Simulation summary

## FeB-type HfSi
optB88-vdW//rev-vdW-DF2 results
remark: not checked against measurements
harmonic-level free energy change on formation from the elements at 200 °C: -0.705 eV per atom
harmonic-level free energy change on formation from the elements at 300 °C: -0.701 eV per atom
harmonic-level free energy change on formation from the elements at 400 °C: -0.697 eV per atom